InRh₄Sr₂Ge₃ (P4̄m2, tetragonal)
functional: r2SCAN
quadrupole coupling size (In): 80.1 MHz
highest NQR line (In): 13.4 MHz

BiAsO₃ (P2₁/c, monoclinic)
functional: r²SCAN+rVV10
quadrupole coupling size (As): 202 MHz
highest NQR line (As): 101 MHz

HgRb₂CsF₅ (I4/mcm, tetragonal)
functional: r2SCAN
quadrupole coupling size (Rb): 17.8 MHz
highest NQR line (Rb): 8.93 MHz

Rh₃HfSc₂ (P4/mmm, tetragonal)
functional: r2SCAN
quadrupole coupling size (Hf): 212 MHz
highest NQR line (Hf): 45.4 MHz